Compound & Symmetry & Theory & Energy spacing of the two uppermost valence bands [eV] \\
\hline
Sr5H(PO4)3 apatite & - & r²SCAN & 0.38 \\
Mg2Al4Si5O18 & P1 & r²SCAN & 0.17 \\
ordered Hf0.5Zr0.5O2 & P21 & r²SCAN & 0.05 \\
cesium copper sulfide (CsCuS4) & P212121 & r²SCAN+rVV10 & 0.00 \\
cesium lithium phosphide (CsLi2P) & Pmmn & r²SCAN+rVV10 & 0.14 \\
RbGaSi3O8 & P-1 & r²SCAN & 0.00 \\
potassium calcium technetium nitride (KCa2TcN4) & Pmn21 & r²SCAN & 0.00 \\
Cs2Ge4O9 & P63/m & r²SCAN & 0.00 \\
strontium lanthanum silver selenide (SrLaAgSe3) & P21/m & r²SCAN+rVV10 & 0.24 \\
β-ZrNBr & - & r²SCAN+rVV10 & 0.77 \\
calcium iodide (CaI2) & P-3m1 & r²SCAN+rVV10 & 0.17 \\
lanthanum niobium oxide (LaNbO4) & Cmc21 & r²SCAN & 0.00 \\
ZnSbBO5 & C2/c & r²SCAN & 0.24 \\
aluminum tin fluoride (AlSnF5) & Immm & r²SCAN & 2.28 \\
CuP3O8 & C2/m & r²SCAN & 0.05 \\
cesium lithium fluoride (CsLi2F3) & Cmcm & r²SCAN & 0.00 \\
lithium niobium oxide (Li7NbO6) & R3 & r²SCAN & 0.07 \\
rubidium yttrium scandium sulfide (Rb3Y2ScS6) & C2/m & r²SCAN+rVV10 & 0.00 \\
ZnInPS & R3m & r²SCAN & 0.00 \\
thallium thulium indium bromide (Tl2TmInBr6) & R3 & r²SCAN+rVV10 & 0.93 \\
TlPbLaBr6 & P-31c & r²SCAN+rVV10 & 0.14 \\
thallium platinum selenide (TlPt2Se3) & P-3m1 & r²SCAN & 0.47 \\
Bi14O20(SeO4) & P1 & r²SCAN & 0.01 \\
strontium calcium selenide (Sr5CaSe6) & C2/m & r²SCAN+rVV10 & 0.00 \\
Rb3TeSe & P-6 & r²SCAN+rVV10 & 0.00 \\
BaB2S6 & Cmce & r²SCAN & 0.33 \\
platinum gallium oxide (PtGa8O8) & Fm-3m & r²SCAN & 0.00 \\
Sr4SbNTe & Cmcm & r²SCAN+rVV10 & 0.00 \\
ordered Mg0.2Cd0.8Te & I-4m2 & r²SCAN+rVV10 & 0.00 \\
rubidium indium hafnium fluoride (RbInHfF6) & P-31c & r²SCAN & 0.92 \\
BaSnV2O8 & P-3 & r²SCAN & 0.00 \\
RbTlWS4 & P21/m & r²SCAN+rVV10 & 0.02 \\